Calculated properties

At the GGA-PBEsol level, the (100) face of orthorhombic PtNiAl2 (space group Pmn2_1) (4.1 Å film) shows a surface formation energy of 1.80 J/m².
At the GGA-PBEsol level, the (001) face of monoclinic RuCo6 (space group C2/m) (5.5 Å film) shows a surface formation energy of 3.20 J/m².
At the DFT-LDA level, the (0001) face of β-Ge3N4 (space group P6_3/m) (4.7 Å film) (remark: doubtful: it includes the strain energy of another functional's geometry) shows a surface formation energy of 2.47 J/m².
At the r2SCAN meta-GGA level, the (100) face of tetragonal Au4NI (space group I-4m2) (7.2 Å film) shows a surface formation energy of -0.11 J/m².
According to r²SCAN+rVV10, the (100) surface of TiSi (space group Cmmm) (9.0 Å film) has a surface formation energy of 1.84 J/m².
At the GGA-PBE level, the (11-20) surface of TaNbN2 (space group P-6m2) (4.4 Å film) (remark: doubtful: it includes the strain energy of another functional's geometry) shows a surface formation energy of 3.19 J/m².
At the WC level, the (11-20) face of rhombohedral PbSnTe2 (space group R-3m) (4.5 Å film) (remark: doubtful: it includes the strain energy of another functional's geometry) shows a surface formation energy of 0.26 J/m².
At the PET-OMat-S (machine-learned potential) level, the (110) face of tetragonal CrS2 (space group I-42d) (9.0 Å film) shows a surface formation energy of 0.24 J/m².
At the GGA-PBE level, the (010) face of monoclinic Rh2Cu3Al5 (space group Cm) (4.1 Å film) shows a surface formation energy of 1.44 J/m².
At the GGA-PBE level, the (001) surface of V4GaS8 (space group F-43m) (4.9 Å film) shows a surface formation energy of 0.29 J/m².
At the GGA-PBEsol level, the (101) face of tetragonal CuO (space group P4_2/mmc) (10.1 Å film) shows a surface formation energy of 0.73 J/m².
According to GGA-PBEsol, the (010) face of orthorhombic RuTeSe (space group Pmn2_1) (12.3 Å film) has a surface formation energy of 1.22 J/m².
At the GGA-PBEsol level, the (100) face of tetragonal ordered In0.75Ga0.25Te (space group I-42m) (12.4 Å film) shows a surface formation energy of 0.21 J/m².
According to GGA-PBE, the (001) surface of CrB-type VB (space group Cmcm) (4.5 Å film) has a surface formation energy of 3.85 J/m².
According to rigid-ion Morse (force field), the (001) face of Ruddlesden-Popper Ba2SnO4 (space group I4/mmm) (19.8 Å film) has a surface formation energy of 0.62 J/m².
At the GGA-PBEsol level, the (110) face of tetragonal TiCrN2 (space group P4/mmm) (8.3 Å film) shows a surface formation energy of 1.40 J/m².
At the DFT-LDA level, the (100) face of tetragonal AgBiOTe (space group P4/nmm) (8.1 Å film) (remark: doubtful: it includes the strain energy of another functional's geometry) shows a surface formation energy of 0.53 J/m².
At the r²SCAN+D3(BJ) level, the (110) surface of LiZnP (space group F-43m) (14.2 Å film) shows a surface formation energy of 0.92 J/m².
According to RPBE, the (10-10) face of hexagonal MgLiP (space group P-62m) (17.0 Å film) (remark: doubtful: it includes the strain energy of another functional's geometry) has a surface formation energy of 0.80 J/m².
At the RPBE level, the (110) face of tetragonal CoCu2 (space group I4/mmm) (8.7 Å film) (remark: doubtful: it includes the strain energy of another functional's geometry) shows a surface formation energy of 1.43 J/m².
At the GGA-PBE level, the (010) face of monoclinic MgLa2TiO6 (space group P2_1/c) (11.1 Å film) (remark: doubtful: it includes the strain energy of another functional's geometry) shows a surface formation energy of 1.05 J/m².
At the PET-OMAD-S (machine-learned potential) level, the (100) face of orthorhombic Nb2CN (space group Imm2) (7.6 Å film) shows a surface formation energy of 3.11 J/m².
According to GGA-PBE, the (001) face of monoclinic ZnSnO3 (space group C2/m) (23.0 Å film) has a surface formation energy of 0.78 J/m².
At the GGA-PBE level, the (010) face of Sr2PbO4-type Cd2SnO4 (5.0 Å film) shows a surface formation energy of 0.97 J/m².
According to DFT-LDA, the (110) face of cubic TiCo (space group Pm-3m) (10.4 Å film) (remark: doubtful: it includes the strain energy of another functional's geometry) has a surface formation energy of 2.06 J/m².
According to rigid-ion Morse (force field), the (001) surface of rutile GeO2 (space group P42/mnm) (7.3 Å film) has a surface formation energy of 2.65 J/m².
At the GGA-PBEsol level, the (11-20) face of rhombohedral Li2NbBiO6 (space group R-3) (7.8 Å film) shows a surface formation energy of 1.09 J/m².
In the lab, the (111) surface of CaF2 (Fm-3m) shows a surface energy of 0.45 J/m² (fluorite, single crystal, (111) face, cleavage). At the DFT-LDA level, the (111) face of cubic CaF2 (9.6 Å film) (remark: doubtful: it includes the strain energy of another functional's geometry) shows a surface formation energy of 0.63 J/m².
According to GGA-PBEsol, the (110) face of orthorhombic MnCoPdNi (space group Pmm2) (8.5 Å film) has a surface formation energy of 1.95 J/m².
At the r²SCAN+rVV10 level, the (110) surface of Hg2SeTe (space group Pmc21) (3.9 Å film) (remark: doubtful: it includes the strain energy of another functional's geometry) shows a surface formation energy of 0.22 J/m².
According to GGA-PBEsol, the (001) surface of SnGeO4 (space group P-421m) (12.2 Å film) has a surface formation energy of 2.33 J/m².
According to GGA-PBEsol, the (110) face of B2 SmCd (5.4 Å film) has a surface formation energy of 0.78 J/m².